Computed values

crystal & space group & case & method & remark & ionization potential [eV] & measured \\
\hline
Ti-Co-Bi compound Ti4CoBi2 & I4/mcm & (101) facet, 4.4 Å slab & HSE06 & - & 4.30 & - \\
rhombohedral gallium(III) fluoride(10-10) slab & - & 4.3 Å slab & PBEsol & doubtful: the cells may differ in a second way, such as a distortion that only some of them made, so their differences needn't come from the stated change & 10.01 & - \\
MgCu2Se2 & R-3m & (11-20) surface, 3.9 Å film & HSEsol & - & 5.64 & - \\
Al3As2Sb(100) slab & Pmn2_1 & 12.4 Å slab & PBEsol & - & 5.19 & - \\
ordered PbSnS1.5Te0.5(100) slab & P-1 & 20.7 Å slab & LDA & doubtful: the cells may differ in a second way, such as a distortion that only some of them made, so their differences needn't come from the stated change & 4.71 & - \\
CsThS2F(010) slab & P2_1/m & 10.4 Å slab & SOGGA & - & 4.36 & - \\
yttrium copper oxide Y2Cu2O5 & C2/m & (010) facet, 3.9 Å slab & HSE06 & doubtful: this k-mesh is coarse for a metal & 4.99 & - \\
Cs2Rb2OAt2(100) slab & I4/mmm & 5.7 Å slab & PBEsol & - & 3.12 & - \\
indium zirconium chloride In2ZrCl6 & C2/m & (001) facet, 5.7 Å slab & SOGGA & - & 6.52 & - \\
Ge2Bi2Se5 & P-3m1 & two-dimensional structure, layer number N = 1 & rSCAN & - & 5.66 & - \\
ordered In0.8Ga0.2P(100) slab & I-4 & 13.7 Å slab & r2SCAN+D3(BJ)-ATM & - & 4.72 & - \\
hafnium tungstate (HfW2O8) & P-3m1 & two-dimensional structure, 3-layer-thick film & LDA & - & 8.94 & - \\
copper metagermanate (CuGeO3) & - & two-dimensional structure & PBEsol & - & 6.33 & - \\
Mg5ZnO6 & P-4m2 & (110) surface, 11.9 Å film & PBEsol & - & 5.06 & - \\
Ga2MnWO8 & Cmmm & (010) surface, 10.0 Å film & r2SCAN+rVV10 & - & 7.35 & - \\
ordered Cd0.2Zn0.8S0.4Te0.6(11-20) slab & R3m & 8.3 Å slab & r²SCAN & - & 5.72 & - \\
ordered Cd0.2Hg0.8Te(100) slab & Imm2 & 9.2 Å slab & PBEsol & doubtful: the cells may differ in a second way, such as a distortion that only some of them made, so their differences needn't come from the stated change & 4.95 & - \\
In2TeS4 & I4/m & (100) surface, 14.5 Å film & SCAN & - & 6.28 & - \\
titanium(II) chloride (TiCl2) & R3m & two-dimensional structure, 3-layer-thick film & HSE06+D3(BJ) & - & 4.51 & - \\
K2CdGeO4(100) slab & I-4 & 11.8 Å slab & HISS & - & 7.27 & - \\
Ag2MnCr2S6 & C2/m & (010) surface, 10.2 Å film & HISS & - & 6.05 & - \\
Te & P212121 & (010) surface, 12.7 Å film & r²SCAN & - & 4.86 & Te (P3121): ionisation energy = 4.9 eV (photoemission threshold) \\
NaCaClBr2(100) slab & Cmcm & 6.2 Å slab & PBEsol & - & 5.67 & - \\
sodium chromium fluoride Na2CrF4 & P2_1/c & (010) facet, 14.0 Å slab & PBEsol & - & 2.64 & - \\